First-principles data

The As_Te defect (site 1 of 2) in Cd₃Hg₃S₄Te₂ in #156 (on 1 of 6 sublattice sites) was studied in PET-OMat-S+D3(BJ) (machine-learned potential), where its substitution energy equals 0.71 eV.

The Al_B defect in Pt₃B in #182 (on 1 of 6 sublattice sites) was studied in rSCAN (remark: doubtful: it includes the strain energy of another functional's geometry), where its substitution energy equals 0.99 eV.

The Li_Ga defect in MnRh₂Ga in #123 (on 1 of 8 sublattice sites) was studied in r2SCAN+rVV10 (remark: doubtful: it includes the strain energy of another functional's geometry), where its substitution energy equals 1.53 eV.

Within MACE-MPA-0 (machine-learned potential), the Ni_Au defect in Rh₃AuZn₄ in #47 (on 1 of 4 sublattice sites) is found to have a substitution energy of 0.08 eV.